Relaxed structures from a DFT study of Cl on O's site in a stack of monoclinic HfO2(010) between Mo(110) electrodes

They can include metastable forms and reference structures, such as a clean host or a free molecule. Learned potentials proposed many of the starting structures, and made any amorphous part.

A periodic cell (ClHf56Mo75O111), relaxed in r2SCAN:
243
Lattice="10.59 0 0 -1.6816 10.0883 0 0.6864 0.2743 29.7696" pbc="T T T"
Mo 3.65 1.615 0.002
Mo 1.222 3.605 0.021
Mo 6.803 7.625 0.021
Mo 9.124 2.905 0.066
Mo 1.396 6.318 0.11
Mo 1.693 8.906 0.062
Mo 8.992 0.213 0.165
Mo 6.675 5.02 0.172
Mo 4.953 0.587 2.136
Mo 2.726 5.297 2.15
Mo 7.605 1.238 2.171
Mo -0.206 1.921 2.236
Mo 2.457 2.603 2.195
Mo 5.16 3.269 2.157
Mo 7.913 3.962 2.188
Mo -0.035 4.604 2.201
Mo 5.393 5.944 2.186
Mo 8.155 6.682 2.206
Mo 0.253 7.27 2.198
Mo 3.013 7.989 2.151
Mo 5.698 8.654 2.17
Mo 8.436 9.341 2.209
Mo 0.54 9.997 2.181
Mo 8.862 0.237 4.414
Mo 0.989 0.912 4.397
Mo 3.7 1.592 4.368
Mo 6.412 2.268 4.374
Mo 9.11 2.932 4.407
Mo 1.242 3.604 4.388
Mo 3.951 4.281 4.373
Mo 6.659 4.96 4.403
Mo 9.377 5.617 4.424
Mo 1.489 6.276 4.381
Mo 4.214 6.968 4.38
Mo 6.93 7.636 4.384
Mo -0.957 8.314 4.43
Mo 1.763 8.979 4.361
Mo 4.465 9.656 4.393
Mo 2.96 7.945 6.533
Mo 4.938 0.547 6.57
Mo 7.648 1.25 6.579
Mo 10.347 1.906 6.626
Mo 2.519 2.608 6.571
Mo 5.192 3.27 6.591
Mo 7.9 3.945 6.628
Mo 0.012 4.615 6.615
Mo 2.713 5.28 6.569
Mo 5.458 5.97 6.609
Mo 0.284 7.317 6.605
Mo 5.684 8.639 6.634
Mo 8.397 9.307 6.637
Mo 0.545 10.011 6.599
Mo 8.123 6.625 6.686
Mo 4.035 7.008 8.648
Mo 1.087 0.914 8.675
Mo 6.361 2.225 8.666
Mo 9.149 2.85 8.74
Mo 1.388 3.535 8.741
Mo 1.777 8.968 8.688
Mo 8.768 0.193 8.802
Mo 3.793 1.649 8.844
Mo 3.93 4.321 8.807
Mo 9.499 5.595 8.754
Mo -0.948 8.319 8.817
Mo 4.534 9.694 8.769
Mo 6.478 5.02 8.875
Mo 1.422 6.174 8.91
Mo 7.023 7.617 8.924
O 6.849 3.458 10.346
O 3.484 8.545 10.27
O 9.468 4.186 10.365
O 0.479 9.152 10.386
O 9.044 1.447 10.543
O 6.728 6.242 10.682
O 3.584 1.433 10.85
O 1.489 6.428 10.967
Hf 5.051 7.408 11.231
Hf 0.053 2.595 11.268
Hf 5.256 2.527 11.371
Hf -0.27 7.388 11.362
Hf 2.713 4.898 11.553
Hf 7.938 4.746 11.674
Hf 2.133 9.711 11.696
Hf 7.496 9.829 11.725
O 5.562 0.724 12.283
O 0.298 0.783 12.251
O 4.46 5.843 12.31
O 9.679 5.815 12.414
O 1.381 3.518 12.596
O 6.068 8.481 12.675
O 4.01 3.446 12.815
O 6.631 3.448 12.819
O 9.302 3.358 12.811
O 8.699 8.431 12.795
O 0.773 8.451 12.841
O 3.39 8.397 12.932
O 8.166 0.765 13.206
O 2.914 0.759 13.295
O 7.193 5.845 13.292
O 2.018 5.791 13.398
Hf 0.211 4.853 13.826
Hf -0.532 9.828 13.847
Hf 5.413 4.857 13.865
Hf 4.709 9.798 13.852
Hf 8.059 2.494 14.225
Hf 2.789 2.539 14.267
Hf 2.044 7.58 14.338
Hf 7.312 7.59 14.299
O 1.007 1.527 14.857
O 6.294 1.482 14.911
O 0.158 6.608 14.89
O 5.449 6.622 14.923
O 9.543 3.911 15.269
O 8.708 8.976 15.339
O 1.571 3.925 15.429
O 6.853 3.913 15.385
O 4.214 3.967 15.363
O 3.422 9.01 15.41
O 6.078 8.982 15.429
O 0.762 8.989 15.46
O 8.96 1.549 15.836
O 3.649 1.564 15.857
O 8.123 6.54 15.878
O 2.844 6.587 15.948
Hf 0.193 2.542 16.444
Hf 5.441 2.567 16.444
Hf -0.651 7.599 16.467
Hf 4.624 7.614 16.51
Hf 8.269 4.666 16.651
Hf 2.857 4.806 16.914
Hf 2.025 9.873 16.902
Hf 7.331 9.889 16.888
O -0.493 5.777 17.369
O 5.466 0.843 17.535
O 10.81 0.803 17.485
O 4.714 5.847 17.558
O 1.443 3.433 17.942
O 6.71 3.496 17.919
O 9.395 3.393 17.97
O 0.6 8.482 17.953
O 5.892 8.51 17.993
O 4.075 3.439 18.065
O 3.241 8.501 18.06
O 8.53 8.523 18.076
O 2.833 0.821 18.458
O 8.122 0.82 18.453
O 2.039 5.843 18.503
Cl 7.748 5.786 18.723
Hf 0.212 4.848 19.043
Hf 5.409 4.798 19.149
Hf -0.615 9.897 19.068
Hf 4.612 9.923 19.08
Hf 2.761 2.578 19.525
Hf 8.074 2.601 19.486
Hf 1.935 7.623 19.515
Hf 7.194 7.93 19.649
O 0.994 1.571 20.115
O 6.277 1.598 20.114
O 0.113 6.622 20.085
O 5.473 6.651 20.13
O 9.474 4.007 20.497
O 1.544 3.995 20.631
O 4.172 3.992 20.58
O 0.695 9.024 20.635
O 3.342 9.029 20.557
O 8.639 9.128 20.57
O 6.816 3.985 20.659
O 5.947 9.135 20.714
O 8.933 1.593 21.032
O 3.642 1.575 21.072
O 2.787 6.613 21.088
O 8.015 6.744 21.167
Hf 0.12 2.643 21.66
Hf 5.431 2.595 21.708
Hf 4.553 7.629 21.719
Hf -0.737 7.657 21.685
Hf 8.112 4.889 22.123
Hf 1.985 9.891 22.114
Hf 2.835 4.862 22.151
Hf 7.28 9.969 22.17
O 5.461 0.841 22.729
O 10.74 0.883 22.719
O 4.634 5.872 22.748
O 9.923 5.88 22.673
O 1.444 3.499 23.137
O 9.357 3.469 23.144
O 0.534 8.539 23.149
O 6.732 3.474 23.156
O 3.179 8.508 23.246
O 5.821 8.517 23.201
O 8.485 8.535 23.211
O 4.094 3.472 23.263
O 2.877 0.809 23.695
O 8.076 0.835 23.666
O 2.008 5.91 23.706
O 7.287 5.891 23.717
Hf 5.516 4.848 24.334
Hf 0.192 4.896 24.258
Hf -0.712 9.928 24.276
Hf 4.568 9.919 24.307
Hf 2.838 2.587 24.713
Hf 8.144 2.606 24.698
Hf 1.834 7.679 24.735
Hf 7.17 7.686 24.721
O 1.071 1.63 25.188
O 0.065 6.673 25.24
O 6.377 1.536 25.372
O 5.386 6.619 25.367
O 9.493 4.044 25.583
O 8.502 9.105 25.67
O 6.904 3.92 25.818
O 4.276 4.051 25.834
O 3.21 9.085 25.78
O 1.592 3.969 25.896
O 0.543 9.007 25.878
O 5.853 9.015 25.906
O 9.231 1.527 26.101
O 3.85 1.693 26.262
O 2.667 6.68 26.348
O 7.969 6.72 26.335
Hf 4.424 7.69 26.835
Hf 0.336 2.59 26.922
Hf 9.718 7.714 26.899
Hf 5.664 2.568 27.035
Hf 2.942 4.873 27.221
Hf 8.265 4.866 27.198
Hf 6.998 10.084 27.232
Hf 1.54 10.156 27.261
O 1.482 1.039 27.615
O 10.031 5.849 27.629
O 7.205 1.348 27.916
O 9.325 3.292 27.93
O 4.53 6.007 28.055
O 6.61 4.118 28.322
O 8.517 9.068 28.315
O 4.958 0.371 28.377
Mo 1.705 1.292 29.649
Mo 10.068 6.028 29.626
Mo 5.041 9.998 29.558
Mo 4.589 4.483 29.653
Mo 4.991 7.299 29.72
Mo -0.277 8.585 29.707
Mo 7.178 2.498 29.764

A periodic cell (ClHf56Mo75O111), relaxed in HSE06:
243
Lattice="10.59 0 0 -1.6816 10.0883 0 0.6864 0.2743 29.7696" pbc="T T T"
Mo 3.643 1.62 0.024
Mo 6.478 2.224 0.018
Mo 9.12 2.881 0.078
Mo 1.224 3.584 0.068
Mo 6.805 7.635 0.055
Mo 1.682 8.894 0.11
Mo 8.998 0.211 0.193
Mo 6.679 5.011 0.197
Mo 1.376 6.324 0.16
Mo 4.956 0.577 2.151
Mo 7.598 1.228 2.179
Mo 2.461 2.585 2.209
Mo 5.159 3.257 2.166
Mo 7.916 3.955 2.187
Mo -0.035 4.586 2.213
Mo 2.725 5.286 2.169
Mo 5.393 5.931 2.191
Mo 8.156 6.678 2.222
Mo 0.25 7.249 2.216
Mo 3.018 7.976 2.162
Mo 5.704 8.646 2.186
Mo 8.431 9.338 2.221
Mo 0.54 9.985 2.194
Mo -0.207 1.91 2.25
Mo 8.864 0.224 4.419
Mo 0.997 0.902 4.392
Mo 3.702 1.581 4.37
Mo 6.421 2.258 4.373
Mo 9.108 2.914 4.407
Mo 1.246 3.591 4.391
Mo 3.951 4.268 4.37
Mo 6.66 4.946 4.398
Mo 9.377 5.598 4.421
Mo 1.495 6.259 4.382
Mo 4.218 6.955 4.379
Mo 6.932 7.624 4.376
Mo -0.952 8.306 4.437
Mo 1.765 8.967 4.357
Mo 4.468 9.643 4.397
Mo 2.965 7.928 6.521
Mo 4.951 0.534 6.556
Mo 7.649 1.234 6.575
Mo 10.354 1.891 6.617
Mo 2.528 2.595 6.563
Mo 5.2 3.251 6.583
Mo 7.908 3.927 6.614
Mo 0.018 4.601 6.597
Mo 2.719 5.269 6.556
Mo 5.468 5.954 6.591
Mo 0.292 7.306 6.588
Mo 5.687 8.623 6.622
Mo 8.406 9.299 6.624
Mo 0.554 10.004 6.596
Mo 8.131 6.603 6.67
Mo 6.352 2.225 8.648
Mo 4.03 7.006 8.62
Mo 1.123 0.884 8.662
Mo 9.169 2.833 8.705
Mo 1.402 3.507 8.702
Mo 9.517 5.574 8.715
Mo 1.8 8.947 8.681
Mo 4.523 9.669 8.734
Mo 8.778 0.181 8.758
Mo 3.815 1.642 8.828
Mo 3.939 4.323 8.772
Mo 6.473 5.005 8.85
Mo -0.924 8.284 8.763
Mo 1.423 6.155 8.879
Mo 7.03 7.605 8.867
O 3.493 8.51 10.228
O 6.835 3.47 10.322
O 9.44 4.178 10.33
O 0.45 9.17 10.329
O 9.057 1.444 10.494
O 6.747 6.23 10.627
O 3.584 1.452 10.823
O 1.485 6.423 10.928
Hf 0.044 2.61 11.232
Hf 5.096 7.384 11.168
Hf 5.246 2.543 11.348
Hf -0.253 7.383 11.319
Hf 2.715 4.91 11.527
Hf 7.937 4.742 11.66
Hf 2.128 9.734 11.669
Hf 7.474 9.853 11.714
O 0.264 0.81 12.249
O 5.537 0.744 12.276
O 4.455 5.868 12.295
O 9.672 5.833 12.388
O 1.366 3.539 12.57
O 6.041 8.49 12.654
O 9.287 3.378 12.794
O 4 3.468 12.802
O 6.622 3.464 12.803
O 0.752 8.465 12.805
O 8.667 8.466 12.788
O 3.343 8.447 12.936
O 8.139 0.778 13.182
O 2.888 0.771 13.261
O 7.173 5.863 13.258
O 1.997 5.81 13.366
Hf 0.206 4.864 13.806
Hf 5.406 4.872 13.849
Hf -0.545 9.839 13.825
Hf 4.691 9.807 13.836
Hf 8.051 2.501 14.217
Hf 2.785 2.542 14.255
Hf 2.028 7.592 14.324
Hf 7.3 7.6 14.285
O 1.017 1.528 14.859
O 6.301 1.487 14.911
O 0.156 6.612 14.884
O 5.455 6.624 14.926
O 9.545 3.913 15.259
O 8.703 8.977 15.334
O 1.572 3.926 15.414
O 6.859 3.913 15.376
O 4.217 3.968 15.355
O 0.758 8.992 15.444
O 3.419 9.012 15.413
O 6.072 8.984 15.419
O 3.658 1.566 15.836
O 8.968 1.552 15.817
O 8.127 6.544 15.858
O 2.85 6.59 15.923
Hf 0.19 2.546 16.436
Hf 5.439 2.573 16.438
Hf -0.66 7.606 16.456
Hf 4.617 7.62 16.504
Hf 8.275 4.676 16.643
Hf 2.856 4.816 16.906
Hf 2.022 9.881 16.894
Hf 7.327 9.897 16.882
O -0.513 5.788 17.373
O 10.792 0.813 17.492
O 5.448 0.855 17.544
O 4.694 5.859 17.568
O 1.439 3.447 17.936
O 6.703 3.511 17.918
O 0.592 8.495 17.947
O 9.391 3.405 17.964
O 5.886 8.523 17.993
O 4.067 3.454 18.065
O 3.233 8.516 18.06
O 8.52 8.535 18.076
O 2.817 0.831 18.446
O 8.106 0.832 18.442
O 2.023 5.854 18.488
Cl 7.733 5.789 18.717
Hf 0.212 4.856 19.04
Hf -0.617 9.905 19.067
Hf 4.61 9.933 19.081
Hf 5.402 4.805 19.151
Hf 2.759 2.58 19.526
Hf 8.071 2.607 19.486
Hf 1.932 7.627 19.517
Hf 7.193 7.933 19.652
O 1.006 1.572 20.127
O 6.289 1.6 20.128
O 0.124 6.623 20.098
O 5.484 6.655 20.142
O 9.477 4.007 20.498
O 1.546 3.992 20.635
O 4.176 3.989 20.586
O 0.698 9.024 20.639
O 3.346 9.027 20.563
O 8.642 9.126 20.575
O 6.818 3.985 20.663
O 5.951 9.135 20.719
O 8.945 1.597 21.029
O 3.657 1.575 21.065
O 2.8 6.613 21.081
O 8.032 6.744 21.16
Hf 0.118 2.647 21.667
Hf 5.431 2.598 21.716
Hf 4.553 7.634 21.728
Hf -0.736 7.661 21.694
Hf 8.113 4.896 22.131
Hf 1.988 9.898 22.123
Hf 2.836 4.868 22.161
Hf 7.284 9.978 22.178
O 10.731 0.892 22.739
O 9.912 5.89 22.698
O 5.45 0.851 22.753
O 4.622 5.881 22.767
O 1.441 3.512 23.151
O 6.731 3.485 23.167
O 9.356 3.481 23.152
O 0.535 8.547 23.163
O 5.82 8.529 23.215
O 8.484 8.547 23.221
O 4.091 3.483 23.277
O 3.179 8.52 23.254
O 2.864 0.818 23.694
O 8.073 0.843 23.672
O 1.996 5.92 23.705
O 7.273 5.901 23.714
Hf 0.195 4.902 24.271
Hf 5.52 4.854 24.345
Hf -0.707 9.932 24.29
Hf 4.577 9.925 24.324
Hf 2.844 2.585 24.734
Hf 8.152 2.607 24.716
Hf 7.175 7.689 24.738
Hf 1.843 7.681 24.754
O 1.084 1.627 25.215
O 0.087 6.673 25.274
O 6.403 1.538 25.401
O 5.406 6.618 25.391
O 9.505 4.035 25.599
O 8.517 9.093 25.689
O 6.913 3.923 25.833
O 3.234 9.064 25.793
O 1.609 3.956 25.923
O 4.286 4.043 25.856
O 0.559 9.012 25.899
O 5.864 9.011 25.93
O 9.232 1.524 26.133
O 3.877 1.674 26.267
O 2.7 6.661 26.346
O 7.993 6.71 26.333
Hf 4.437 7.675 26.859
Hf 9.723 7.714 26.916
Hf 0.346 2.58 26.95
Hf 5.673 2.585 27.053
Hf 8.275 4.865 27.222
Hf 2.952 4.867 27.254
Hf 6.983 10.095 27.272
Hf 1.547 10.164 27.296
O 1.493 1.032 27.646
O 10.028 5.854 27.662
O 7.179 1.334 27.958
O 9.347 3.303 27.953
O 4.529 6 28.093
O 6.633 4.109 28.347
O 4.95 0.33 28.445
O 8.509 9.094 28.362
Mo 10.058 6.044 29.641
Mo 5.014 9.995 29.59
Mo 1.706 1.291 29.669
Mo 4.581 4.485 29.688
Mo -0.302 8.564 29.721
Mo 4.993 7.294 29.762
